Computed values

Formula	Symmetry	Functional	Result
Cs6Au3BrCl2	C2/m, monoclinic	r²SCAN+rVV10	electron occupation of the 3p subshell per chlorine atom 5.8; occupied Cl 3p band centre relative to the VBM -1.81 eV
C14H10ClP	P21, monoclinic	r²SCAN+rVV10	electron occupation of the 2p subshell per carbon atom 3.1; electron occupation of the 1s subshell per hydrogen atom 0.7; occupied H 1s band centre relative to the VBM -5.50 eV; electron occupation of the 3p subshell per phosphorus atom 2.7; electron occupation of the 3p subshell per chlorine atom 5.3; occupied Cl 3p band centre relative to the VBM -3.05 eV
Fe2Pd5Pt	Pbam, orthorhombic	r2SCAN	electron occupation of the 3d subshell per iron atom 6.3; occupied Fe 3d band centre relative to EF -4.14 eV; electron occupation of the 4d subshell per palladium atom 9.3; occupied Pd 4d band centre relative to EF -3.06 eV; electron occupation of the 5d subshell per platinum atom 9.1; occupied Pt 5d band centre relative to EF -3.36 eV
C14H14Br4Hg2S2	C2/c, monoclinic	r²SCAN+rVV10	electron occupation of the 4p subshell per bromine atom 5.5; occupied Br 4p band centre relative to the VBM -1.37 eV